Calculated properties

At the LAK on r2SCAN geometries level, an O atom (bonded to 2 Ga and 1 Zn; 2.86 Å from the defect) at an O vacancy holding one H (charge +1; as H on metal; the missing O was bonded to 1 In, 1 Ga and 1 Zn; nearest metals Ga at 1.8 Å, Zn at 2.1 Å, In at 2.4 Å, Zn at 3.0 Å and Ga at 3.5 Å) in amorphous InGaZnO<sub>4</sub> (remark: such values missed their lab check; a learned potential made the glass; includes a lasting rearrangement of the glass) shows a quadrupole coupling C_Q of ¹⁷O of 4.37 MHz.